[r²SCAN] Gd3Mg3CuGa2 [P-62m]: states at the Fermi level per eV per atom of its element (Gd 5d) = 0.64, states at the Fermi level per eV per atom of its element (Gd 4f) = 0.023, states at the Fermi level per eV per atom of its element (Cu 3d) = 0.034, states at the Fermi level per eV per atom of its element (Ga 4s) = 0.010, states at the Fermi level per eV per atom of its element (Ga 4p) = 0.41
[r²SCAN] RhPtZn4Ge2 [P-6m2, #187]: resistivity times mean free path along worst axis = 83.1 ×10⁻¹⁶ Ω m²
[r²SCAN] V2MnSi6 [C222, #21]: nearest neighbours (V–Si) = 2.45 Å, nearest neighbours (Si–Si) = 2.46 Å, nearest neighbours (Mn–Si) = 2.47 Å
[r²SCAN+rVV10] K4Ce3ZrS8 [R-3m, #166]: magnetisation = 0.11 T, spin polarisation at Fermi level = 95 %
[r²SCAN+rVV10 shifted to the HSE06 gap] Na2Sr3Cl8 [C2/m, #12]: refractive index at 589 nm (nearly perpendicular to the bc plane) = 1.60, refractive index at 589 nm (along b) = 1.61, refractive index at 589 nm (at 9° from c) = 1.62
[r²SCAN] Ni3Cu [I4/mmm, #139]: log moment slope with log volume = 0.94, hydrostatic bulk modulus = 205 GPa
[r²SCAN] Ta2IrGa3 [P6_3/mmc, #194]: unscreened plasma energy of free electrons = 3.24 eV, least unscreened plasma energy over polarisations = 2.96 eV, lowest plasmon = 20.04 eV, sunlight absorbed by an opaque piece = 46 %, daylight through a 10 nm film = 26 %, width of hyperbolic range = 0.00 eV
[r²SCAN] Y2RhIr3Si4 [P-4m2]: volume = 16.6 Å³ per atom
[r²SCAN+U] CaBiFeO5 [P21/c]: mean Bader basin volume (Ca) = 12.8 Å³, mean Bader basin volume (Bi) = 13.7 Å³, mean Bader basin volume (Fe) = 9.4 Å³, mean Bader basin volume (O) = 17.2 Å³
[r²SCAN+rVV10 shifted to the HSE06 gap] C11H19N3O6 [P-1, #2]: refractive index at long wavelengths = 1.65, electronic permittivity = 2.73, refractive index at 589 nm = 1.68, birefringence at long wavelengths = 0.225, birefringence at 589 nm = 0.252, Abbe number = 35
[r²SCAN] La5Ru19P12 [P-62m, #189]: mean Bader charge (La) = 1.52 e, mean Bader charge (Ru) = -0.14 e, mean Bader charge (P) = -0.42 e
[r²SCAN] RbPdCr2O8 [P-3, #147]: energy above hull = 20 meV/atom, cohesive energy = 4.47 eV/atom, density = 3.87 g/cm³
[r²SCAN] Li3Sc3TiSe8 [R-3m, #166]: electron mass (in the ab plane) = 0.94 m_e, electron mass (along c) = 2.8 m_e
[r²SCAN+U+rVV10] sodium hexachloromolybdate(III) (Na3MoCl6) [P-31c, #163]: magnetisation = 0.14 T
[r²SCAN] Ir6Zn5Ge [Cmmm]: unscreened plasma energy of free electrons = 6.87 eV, least unscreened plasma energy over polarisations = 6.63 eV, lowest plasmon = 20.08 eV, sunlight absorbed by an opaque piece = 38 %, daylight through a 10 nm film = 33 %, width of hyperbolic range = 0.00 eV
[r²SCAN] Cr4Mn [I4/m, #87]: mean Bader basin volume (Cr) = 13.4 Å³, mean Bader basin volume (Mn) = 13.7 Å³
[r²SCAN] VCr2Ir3 [Cmmm]: sizes of spin moments (with spin-orbit coupling, Cr) = 2.53 μB
[r²SCAN+rVV10] K2CaHgSb2 [Ibam, #72]: nearest neighbours (Hg–Sb) = 3.01 Å, nearest neighbours (Ca–Sb) = 3.10 Å, nearest neighbours (K–Sb) = 3.45 Å
[r²SCAN] Sr4RhAg [C2/c, #15]: mean Bader basin volume (Sr) = 28.2 Å³, mean Bader basin volume (Rh) = 42.7 Å³, mean Bader basin volume (Ag) = 57.1 Å³
[r²SCAN+U+rVV10] CsCdCrCl6 [P312, #149]: electrons per atom (filled shells, Cs 5p) = 6.0, band centre from the valence band top (filled shells, Cs 5p) = -6.06 eV, electrons per atom (filled shells, Cd 4d) = 10, band centre from the valence band top (filled shells, Cd 4d) = -6.40 eV, electrons per atom (filled shells, Cr 3d) = 4.4, band centre from the valence band top (filled shells, Cr 3d) = -1.78 eV
[r²SCAN+U] Sr2BiNiO6 [P2_1/c, #14]: spin polarisation of current = 100 %
[r²SCAN+rVV10] C11H14Cl3NO3 [P2_1, #4]: electron mass (along b) = 4.0 m_e, electron mass (along [101]) = 8.7 m_e, electron mass (at 19° from [10−1]) = 43 m_e
[r²SCAN] Mn2ZnIn [P4/mmm, #123]: electrons per atom (filled shells, Mn 3d) = 5.6, band centre from the Fermi level (filled shells, Mn 3d) = -3.17 eV, electrons per atom (filled shells, Zn 3d) = 10, band centre from the Fermi level (filled shells, Zn 3d) = -7.64 eV, electrons per atom (filled shells, In 5s) = 1.4, band centre from the Fermi level (filled shells, In 5s) = -6.42 eV
[r²SCAN+rVV10] Cs2ThBr8 [C2/m, #12]: hole density of states mass = 4.7 m_e, effective density of valence states at 300 K = 2.6e+20 per cm³, distance to the next valence band = 0.45 eV